First-principles data

According to HSE06 on r2SCAN geometries, an O atom (bonded to 1 In and 2 Ga; 3.13 Å from the defect) at an O vacancy (charge 0; the missing O was bonded to 3 In and 1 Ga; nearest metals In at 1.5 Å, Ga at 1.8 Å, In at 2.6 Å, In at 2.7 Å and Ga at 3.2 Å) in amorphous InGaZnO4 of low density (5.53 g/cm³) (remark: such values missed their lab check; a learned potential made the glass; includes a lasting rearrangement of the glass) has a ¹⁷O NMR quadrupolar coupling parameter C_Q of 4.45 MHz.